First-principles data

formula  symmetry  functional  E_hull [meV per atom]  E_coh [eV atom⁻¹]  ρ_calc [g/cm^3]
C14H16N2O2S  P-1  r2SCAN+rVV10  163  4.85  1.47
C30H24F8N4O8  #2  r2SCAN+rVV10  292  5.02  1.72